Calculations on La(CN2)F (Cmcm) with r²SCAN yield a V/N of 13.3 A^3/atom.